Simulation summary

1. MgLaRu(10-10) [P-62m], 6.3 Å thick: HSE06 computed band gap 0.00 eV
2. TaRu3(0001) [P6_3/mmc], 6.5 Å thick: v2-sregTM computed band gap 0.00 eV
3. cubic DyH2(110), 3.7 Å thick: mBEEF computed band gap 0.00 eV
4. Sc2RuCo [Fm-3m]: HSE12s computed band gap 0.00 eV
5. MnAlSi(001) [P4/nmm], 22.8 Å thick: HSE06 computed band gap 0.00 eV
6. La5FeAg2 [Pbam], (100) surface, 9.1 Å film: HSE06 computed band gap 0.00 eV
7. Li4BaAs2 [R-3m], (11-20) surface, 11.1 Å film: PBEsol computed band gap 0.82 eV
8. ZrSHCl [R3m], 2D slab, 1-layer: PBEsol computed band gap 2.15 eV
9. Nb2Si2BiSb [P4mm]: HSE06 computed band gap 0.00 eV
10. MoPt2SiGe2(010) [Pmc2_1], 9.3 Å thick: HISS computed band gap 0.00 eV
11. FeCr2S4(010) [C2/m], 7.8 Å thick: PBEsol (remark: doubtful) computed band gap 0.00 eV
12. TaNbW2Co6Ni6 [Imm2]: HSE06 computed band gap 0.00 eV
13. LuAgTe2 [P-3m1]: PBEsol computed band gap 0.37 eV
14. Ge4Se3Te [P2_1/m], 2D slab, 1-layer: GW (G0W0@PBEsol) computed band gap 1.94 eV
15. CaPtPdIn [F-43m], (110) surface, 9.4 Å film: HSE06 computed band gap 0.00 eV
16. Ba3Sc2Bi4(010) [C2/m], 9.9 Å thick: HISS computed band gap 0.69 eV